r2SCAN predicts that La4PtAl (P21/m) has a bare conduction-electron plasma energy Ep of 2.55 eV, an unscreened plasma energy (minimum over polarisation directions) of 2.38 eV, a lowest plasmon energy of 11.40 eV, a −ε′/ε″ (633 nm) of 0.41, a solar-weighted absorptance of an optically thick sample of 36 % and a daylight transmission at 10 nm thickness of 23 %.
r2SCAN gives Zr5TiIr6 (C2/m) an elastic stiffness constant C46 of -0.7 GPa.
r2SCAN gives YCuOS (Pmmn) a hole effective mass along the b axis of 0.47 m₀ and an a-axis hole mass mh,a of 6.3 m₀.
r2SCAN gives CuZrTiSe4 (Imma) a magnetisation μ0M of 0.071 T and a spin polarisation at the Fermi level of 81 %.
r2SCAN+rVV10 gives Tl2CaBr4 (Pbam) an elastic stiffness constant C11 of 32.7 GPa, an elastic stiffness constant C12 of 18.1 GPa, an elastic stiffness constant C13 of 16.7 GPa, an elastic stiffness constant C22 of 25.9 GPa, an elastic stiffness constant C23 of 14.6 GPa and an elastic stiffness constant C33 of 28.0 GPa.
r2SCAN predicts that Ca5PdPt4 (P4/mmm) has a Ca 3d contribution to N(EF) in states per eV per Ca atom of 0.12, a Pd 4d contribution to N(EF) in states per eV per Pd atom of 0.12 and a Pt 5d contribution to N(EF) in states per eV per Pt atom of 0.11.
r2SCAN gives MgPt6Al8 (R-3) a modulus of rigidity of 77.0 GPa, an elastic modulus of 199 GPa, a Poisson's ratio σ of 0.29, a crystal density of 9.66 g/cc, an incompressibility K of 157 GPa and a universal anisotropy of 0.09.
r2SCAN gives Sr2Zn (I4/mmm) a Zn 3d electron count per atom (filled states) of 10 and an occupied Zn 3d band center relative to the Fermi level of -7.09 eV.